First-principles data

crystal & space group & method & remark & energy of mixing ΔE$_{mix}$ (reference states: HfSc$_3$Ga$_4$Sb$_4$ and HfZr$_3$Ga$_4$Sb$_4$, both in space group I4mm) [meV atom⁻¹] \\
\hline
ordered Hf$_{0.5}$Zr$_{0.5}$ScGa$_2$Sb$_2$ & No. 107 & rSCAN & doubtful: it includes the strain energy of another functional's geometry & 17.61 \\